Relaxed structures from a DFT study of the reaction O-Sn(NMe2)2(OH)* + H2O → O-Sn(NMe2)(OH)2* + HNMe2 (co-reactant's ligand exchange; following O-H* + Sn(NMe2)4 → O-Sn(NMe2)3* + HNMe2 and then O-Sn(NMe2)3* + H2O → O-Sn(NMe2)2(OH)* + HNMe2; the grafted Sn is bonded to one O of the surface) on α-cristobalite SiO2(101) with 4.9 single silanols per nm²

They can include metastable forms, forms that only their symmetry keeps from distorting, and reference structures, such as a clean host or a free molecule. Many lattices were held, and may come from another functional. Learned potentials proposed many of the starting structures, and made any amorphous part.

A slab (2 C, 23 H, 1 N, 66 O, 32 Si and 1 Sn atoms), relaxed in r2SCAN+rVV10 with the first 40 atoms held:
125
Lattice="12.8567 0 0 -2.0524 12.6918 0 0 0 25" pbc="T T F"
H 7.08 2.814 6
H 3.353 5.987 6
H -0.375 9.16 6
H 8.755 12.333 6
H 1.73 0.184 6.474
H 10.859 3.357 6.474
H 7.132 6.53 6.474
H 3.405 9.703 6.474
O 5.86 1.102 7.332
O 2.133 4.275 7.332
O 11.262 7.448 7.332
O 7.535 10.621 7.332
Si 6.589 2.542 7.355
Si 2.862 5.715 7.355
Si -0.866 8.888 7.355
Si 8.264 12.061 7.355
Si 2.254 0.294 7.843
O 9.266 0.518 7.774
Si 11.383 3.467 7.843
O 5.539 3.691 7.774
Si 7.656 6.64 7.843
O 1.812 6.864 7.774
Si 3.929 9.813 7.843
O 10.942 10.037 7.774
O 0 2.816 7.898
O 9.129 5.989 7.898
O 5.402 9.162 7.898
O 1.675 12.335 7.898
Si 5.232 0.017 8.345
O 2.383 1.84 8.29
Si 1.505 3.19 8.345
O 11.512 5.013 8.29
Si 10.634 6.363 8.345
O 7.785 8.186 8.29
Si 6.907 9.536 8.345
O 4.058 11.358 8.29
O 7.806 2.577 8.414
O 4.078 5.75 8.414
O 0.351 8.923 8.414
O 9.48 12.096 8.414
Si 9.112 1.722 8.847
Si 10.771 11.236 8.845
O 10.409 2.681 8.863
Si 5.379 4.892 8.854
O 6.68 5.851 8.866
Si 1.648 8.066 8.851
O 2.956 9.016 8.87
O -0.772 12.182 8.871
O 5.265 0.625 9.844
O 1.558 3.825 9.826
O 10.694 7.019 9.814
O 6.895 10.157 9.843
O 8.969 1.14 10.343
O 1.427 7.488 10.344
O 10.475 10.651 10.319
O 5.2 4.315 10.354
O 0.219 2.056 11.22
O 9.25 5.308 11.166
Si 10.037 6.719 11.249
Si 4.66 0.341 11.315
Si 0.94 3.506 11.278
Si 6.33 9.907 11.335
O 1.864 11.593 11.284
O 5.554 8.483 11.354
O -0.127 4.663 11.645
O 9.008 7.9 11.619
O 3.62 1.519 11.691
O -0.292 10.105 11.775
Si 11.095 10.771 11.804
O 5.325 11.091 11.776
Si 9.503 1.37 11.856
Si 5.717 4.482 11.881
Si 1.944 7.625 11.869
O 3.427 7.008 12.01
O 10.963 0.728 12.097
O 7.205 3.884 12.073
O 9.631 2.937 12.224
O -1.594 12.315 12.25
Si 8.745 4.282 12.32
O 5.813 6.041 12.305
O 2.056 9.171 12.344
Si 1.174 10.534 12.299
O 5.835 0.377 12.426
Si 12.525 1.03 12.356
O 2.105 3.541 12.397
O 11.201 6.698 12.372
Si 4.943 7.397 12.389
O 7.547 9.929 12.398
O 8.442 0.643 12.817
Si 3.418 2.682 12.808
O 4.708 3.662 12.838
Si -0.353 5.82 12.754
O 0.933 6.8 12.829
Si 8.829 9.022 12.773
O 10.138 9.976 12.84
Si 5.154 12.303 12.844
O -0.089 1.698 13.824
O 8.947 4.997 13.775
O 1.048 11.182 13.761
O 4.941 8.006 13.905
H 0.828 1.687 14.141
H 9.843 4.937 14.139
O -0.722 5.144 14.191
O 8.513 8.308 14.199
O 3.071 2.067 14.263
H 8.736 7.371 14.268
H 5.8 8.171 14.313
H -0.332 4.282 14.38
O 5.065 11.844 14.387
H 3.717 1.495 14.734
H 4.627 11.016 14.697
H 3.513 9.191 14.945
H 5.623 0.261 15.325
O 3.535 10.006 15.471
H -1.049 11.063 15.505
Sn 1.922 11.144 15.497
O 4.705 0.284 15.652
C -0.833 10.981 16.574
N 0.535 10.524 16.789
H -1.524 10.24 16.994
H -1.043 11.949 17.051
C 0.893 10.417 18.196
H 1.923 10.068 18.307
H 0.239 9.677 18.673
H 0.782 11.365 18.743

A slab (2 C, 23 H, 1 N, 66 O, 32 Si and 1 Sn atoms), relaxed in r2SCAN+rVV10 with the first 40 atoms held:
125
Lattice="12.8567 0 0 -2.0524 12.6918 0 0 0 25" pbc="T T F"
H 7.08 2.814 6
H 3.353 5.987 6
H -0.375 9.16 6
H 8.755 12.333 6
H 1.73 0.184 6.474
H 10.859 3.357 6.474
H 7.132 6.53 6.474
H 3.405 9.703 6.474
O 5.86 1.102 7.332
O 2.133 4.275 7.332
O 11.262 7.448 7.332
O 7.535 10.621 7.332
Si 6.589 2.542 7.355
Si 2.862 5.715 7.355
Si -0.866 8.888 7.355
Si 8.264 12.061 7.355
Si 2.254 0.295 7.843
O 9.267 0.518 7.774
Si 11.383 3.467 7.843
O 5.539 3.691 7.774
Si 7.656 6.64 7.843
O 1.812 6.864 7.774
Si 3.929 9.813 7.843
O 10.941 10.037 7.774
O 0 2.816 7.898
O 9.129 5.989 7.898
O 5.402 9.162 7.898
O 1.675 12.335 7.898
Si 5.232 0.017 8.345
O 2.383 1.84 8.29
Si 1.505 3.19 8.345
O 11.512 5.013 8.29
Si 10.634 6.363 8.345
O 7.785 8.186 8.29
Si 6.907 9.536 8.345
O 4.058 11.358 8.29
O 7.806 2.577 8.414
O 4.078 5.75 8.414
O 0.351 8.923 8.414
O 9.481 12.096 8.414
Si 9.112 1.723 8.846
Si 10.771 11.236 8.845
O 10.409 2.682 8.863
Si 5.379 4.892 8.854
O 6.68 5.85 8.866
Si 1.647 8.065 8.85
O 2.955 9.016 8.87
O -0.772 12.182 8.87
O 5.264 0.624 9.844
O 1.557 3.822 9.828
O 10.697 7.02 9.813
O 6.895 10.155 9.844
O 8.968 1.144 10.344
O 1.425 7.486 10.343
O 10.474 10.65 10.318
O 5.2 4.313 10.352
O 0.216 2.054 11.221
O 9.256 5.303 11.16
Si 10.039 6.716 11.246
Si 4.658 0.338 11.315
Si 0.941 3.501 11.28
O 5.548 8.482 11.35
Si 6.328 9.905 11.336
O 1.86 11.59 11.279
O -0.126 4.661 11.648
O 9.004 7.892 11.614
O 3.619 1.515 11.693
O -0.297 10.101 11.776
Si 11.091 10.77 11.805
O 5.328 11.09 11.784
Si 9.501 1.371 11.857
Si 5.718 4.479 11.879
Si 1.941 7.623 11.868
O 3.423 7.003 12.009
O 10.96 0.727 12.096
O 7.207 3.884 12.069
O 9.632 2.938 12.23
Si 8.747 4.282 12.317
O 5.813 6.039 12.301
O 2.054 9.168 12.342
Si 1.171 10.531 12.295
O -1.6 12.313 12.253
O 5.829 0.369 12.428
Si 12.522 1.029 12.359
O 2.106 3.537 12.399
O 11.201 6.698 12.372
Si 4.94 7.393 12.382
O 7.543 9.916 12.403
O 8.437 0.649 12.816
Si 3.42 2.678 12.811
O 4.711 3.658 12.837
Si -0.354 5.818 12.755
O 0.931 6.801 12.832
Si 8.829 9.012 12.772
O 10.136 9.968 12.837
Si 5.153 12.304 12.85
O -0.098 1.703 13.824
O 8.944 5.009 13.769
O 1.044 11.177 13.757
O 4.939 7.999 13.9
H 9.839 4.946 14.136
H 0.809 1.662 14.165
O -0.722 5.145 14.194
H 8.716 7.342 14.24
O 8.528 8.288 14.196
O 3.074 2.067 14.267
H 5.797 8.167 14.309
H -0.347 4.274 14.375
O 5.066 11.85 14.393
H 3.708 1.492 14.745
H 4.628 11.018 14.698
H 3.559 9.187 14.87
H 5.613 0.233 15.38
H -0.834 9.951 15.374
O 3.557 9.987 15.422
Sn 1.922 11.115 15.491
O 4.693 0.241 15.7
C -0.532 9.756 16.406
H -0.212 8.706 16.489
N 0.491 10.71 16.831
H -1.416 9.888 17.04
C 0.928 10.491 18.205
H 1.34 9.485 18.378
H 1.682 11.23 18.491
H 0.068 10.62 18.872
